DFT results

Compound	Case	Functional	Remark	Thermodynamic transition level ε(+1/0) relative to the Ge valence band maximum [eV]
interstitial H near the interface of GeO2 on Ge(001)	6.3 Å into the Ge from interface 1, bonded to 2 Ge at charge +1, bonded to 1 Ge at charge -1	TASK	one site in one model; a metastable level in HSE06; the same calculation in HSE06 missed its lab check	0.52